Computed values

Calculations on BaSnS3 (space group Pm-3m, #221) (external pressure of 12 GPa) with PBEsol yield a Poisson's ratio (Hill) of 0.312, a v_L (polycrystal) of 5.800 km s⁻¹, a transverse sound velocity v_t of the polycrystalline aggregate of 3.029 km s⁻¹ and a Debye temperature from elastic constants of 360.3 K.